First-principles data

RPBE on rescaled r2SCAN geometries predicts that Al (aluminum) (No. 225) (remark: not checked against measurements) has a bulk ballistic G/A along [10-1] (T = 300 K) of 1.44 ×10¹⁵ S/m². PBEsol + non-self-consistent spin-orbit coupling on rescaled r2SCAN geometries predicts that Au (Fm-3m) (remark: not checked against measurements) has a bulk ballistic G/A along [100] (T = 300 K) of 0.883 ×10¹⁵ S/m². RPBE on rescaled PBEsol geometries predicts that Co (cobalt) (No. 225) (remark: not checked against measurements) has a bulk ballistic G/A along [001] (T = 300 K) of 1.64 ×10¹⁵ S/m². PBEsol on rescaled r2SCAN geometries predicts that Ta (tantalum) (No. 229) (remark: not checked against measurements) has a bulk ballistic G/A along [1-1-1] (T = 300 K) of 1.80 ×10¹⁵ S/m². PBEsol on rescaled r2SCAN geometries predicts that Ir (Fm-3m) (remark: not checked against measurements) has a bulk ballistic G/A along [1-21] (T = 300 K) of 2.02 ×10¹⁵ S/m². PBEsol on rescaled r2SCAN geometries predicts that Mo3Si (Pm-3n) (remark: not checked against measurements) has a bulk ballistic G/A along [1-21] (T = 300 K) of 0.782 ×10¹⁵ S/m². r2SCAN predicts that Mo (Im-3m) (remark: not checked against measurements) has a bulk ballistic G/A along [111] (T = 300 K) of 1.20 ×10¹⁵ S/m². r2SCAN gives WSi2 (tungsten disilicide) (No. 139) (remark: not checked against measurements) a bulk ballistic G/A along [110] (T = 300 K) of 0.131 ×10¹⁵ S/m². PBEsol on rescaled r2SCAN geometries gives CoSi2 (cobalt disilicide) (No. 225) (remark: not checked against measurements) a bulk ballistic G/A along [10-1] (T = 300 K) of 0.804 ×10¹⁵ S/m². RPBE on rescaled r2SCAN geometries predicts that NbAs (niobium arsenide) (No. 109) (remark: not checked against measurements) has a bulk ballistic G/A along [1-10] (T = 300 K) of 0.0602 ×10¹⁵ S/m². r2SCAN predicts that Al3Sc (Pm-3m) (remark: not checked against measurements) has a bulk ballistic G/A along [1-10] (T = 300 K) of 0.571 ×10¹⁵ S/m². RPBE on rescaled r2SCAN geometries predicts that PtAl (No. 198) (remark: not checked against measurements) has a bulk ballistic G/A along [10-1] (T = 300 K) of 0.226 ×10¹⁵ S/m². PBEsol on rescaled r2SCAN geometries gives VSi2 (vanadium disilicide) (No. 180) (remark: not checked against measurements) a bulk ballistic G/A along [10-10] (T = 300 K) of 0.424 ×10¹⁵ S/m². PBEsol on rescaled r2SCAN geometries predicts that RhSi (P213) (remark: not checked against measurements) has a bulk ballistic G/A along [110] (T = 300 K) of 0.101 ×10¹⁵ S/m². PBEsol on rescaled r2SCAN geometries gives CuAl2 (copper dialuminide) (No. 140) (remark: not checked against measurements) a bulk ballistic G/A along [010] (T = 300 K) of 0.954 ×10¹⁵ S/m².